[r²SCAN] MnFe5Al6 (Cmmm): on-site magnetic moment m_Mn = 3.03 μB
[r²SCAN] tetragonal Mn₃CoPt₁₂ (P4/mmm): on-site magnetic moment m_Co = 2.37 μB
[r²SCAN] TaV4Fe5 (P4/mmm): on-site magnetic moment m_Ta = -0.20 μB
[r²SCAN] tetragonal Ni₁₅CuZn₄ (P4/mmm): on-site magnetic moment m_Cu = 0.06 μB
[r2SCAN+U+rVV10] triclinic FeTa₂F₁₂ (P1̄): on-site magnetic moment m_Fe = 3.47 μB
[r²SCAN] tetragonal K₄ReO₅ (I4): on-site magnetic moment m_Re = 0.35 μB
[r2SCAN+U] trigonal NiRhF₆ (P312): on-site magnetic moment m_Ni = 1.76 μB, on-site magnetic moment m_Rh = 0.60 μB, on-site magnetic moment m_F = 0.07 μB
[r²SCAN] rhombohedral NaAmS₂ (R3̄m): on-site magnetic moment m_Am = 5.88 μB, on-site magnetic moment m_S = -0.12 μB
[r2SCAN+U] monoclinic NaFeAmWO₆ (P2₁): on-site magnetic moment m_Fe = -3.43 μB, on-site magnetic moment m_Am = 5.41 μB
[r2SCAN+rVV10] rhombohedral Eu₂SI₂ (R3̄m): on-site magnetic moment m_Eu = 6.84 μB, on-site magnetic moment m_S = -0.07 μB, on-site magnetic moment m_I = -0.04 μB
[r2SCAN+U] K2NaTiF6 (Immm): on-site magnetic moment m_Ti = 0.72 μB
[r2SCAN+U] orthorhombic BaCu(SeO₃)₂ (Pmn2₁): on-site magnetic moment m_Cu = 0.71 μB